Computed values

Calculations on ZrBa2S4 (#139) with DD-r2SCANH with spin-orbit coupling yield a calculated band gap of 1.8 eV.

With DFT-r2SCAN, we obtain for In2SbTe (R-3m) a density of 6.85 g/cm³, a cohesive energy of 2.65 eV/atom and a states at Fermi level of 0.243 per eV per atom.

With r2SCAN+rVV10, we obtain for indium oxybromide (#59) a volume of 21 Å³ per atom.

Calculations on ZnCs2F4 (#62) with DFT-r2SCAN yield a volume of 22 Å³ per atom.

With DFT-r2SCAN, we obtain for CrInF4 (#123) a net moment of 0.0 μB per atom.

With DFT-r2SCAN, we obtain for T2-Al2MgC2 (gap: HSE06, wavelength: 589, thickness: 500) a calculated Kane energy of the transition across the least direct gap of 3.24 eV.

Calculations on LiSi5BO12 (P21) with r2SCAN+rVV10 yield an energy of formation of -2.9 eV per atom.

With DFT-HSE06, we obtain for Li8GeO6 (#157) a net moment of 0.0 μB per atom.

Calculations on CoKCs2H6 (#225) with DFT-r2SCAN yield a highest vibration at Γ, without the longitudinal shift of 1704 cm⁻¹, a frequency of the strongest infrared line of 1419 cm⁻¹, a share of the strongest infrared line in the strength of all of 93 %, a strength of the strongest infrared line of 9592 km/mol per formula unit and a strength per volume of all the infrared lines of 63.81 km/mol per Å³.

Calculations on InCa3S4 (#139) with r2SCAN+rVV10 yield a density of 3.31 g/cm³, an energy above competing phases of 56 meV/atom, a cohesive energy of 4.68 eV/atom and a states at Fermi level of 0.10 per eV per atom.

With DFT-r2SCAN, we obtain for RuYbH3 (#221) (remark: the magnetic order is undecided) a largest atomic moment of 0.22 μB, a magnetisation of 0.05 T, a size of the spin polarisation at Fermi level of 70 % and a lead of parallel spins over the best other order of 2.4 meV per magnetic atom.

Calculations on PbPd4As3 (#44) with DFT-r2SCAN yield a volume of 18 Å³ per atom.

Calculations on Al3Li5Si2P2 (#119) with DFT-HSE06 yield a calculated least direct gap of 1.03 eV, a density of 1.95 g/cm³ and an energy above competing phases of 9 meV/atom.

With the Bethe-Salpeter equation (on r2SCAN's bands, from G0W0's gap), we obtain for ZnBr2O6 (#143) (gap: G0W0) a calculated photon energy of the first bright exciton (counted from G0W0's gap) of 5.33 eV.

With DFT-HSE06, we obtain for NbS2Br2 (#12) a calculated least direct gap of 2.35 eV.

With DFT-r2SCAN, we obtain for KNaTl2Se4 (I422) an electronic permittivity of 7.51.

With DFT-r2SCAN, we obtain for CaAs9 (#166) a density of 5.62 g/cm³, an energy above competing phases of 234 meV/atom, a cohesive energy of 2.83 eV/atom and a states at Fermi level of 0.46 per eV per atom.

With DFT-r2SCAN, we obtain for NbCs2SbO6 (#11) an energy of formation of -2.2 eV per atom.

Calculations on rhombohedral trinickel disulfide with isotropic Eliashberg theory in PBEsol yield a superconducting temperature by isotropic Eliashberg theory of 0.0 K.

With r2SCAN, an upper bound, we obtain for NaMoO3F (P21/m) a depth of the polar well of 0.0 meV per atom and a barrier to reversing the polarisation of 0.0 meV per atom.

Calculations on PtNa2H4 (#139) (temperature: 600, bands: hse06, doping: 20) with r2SCAN's bands fitted to HSE06's (with spin-orbit coupling) yield a band gap of the bands used, in HSE06 with spin-orbit coupling, negative for an overlap of 2.94 eV.

Calculations on PtThSi (#186) with DFT-PBEsol yield a density of 12.17 g/cm³ and a states at Fermi level of 0.50 per eV per atom.

Calculations on LiCaFeAs2 (P21/c) with DFT-r2SCAN yield an energy of formation of -0.8 eV per atom.

With DFT-PBEsol, we obtain for AgPtY2 (#225) a net moment of 0.0 μB per atom.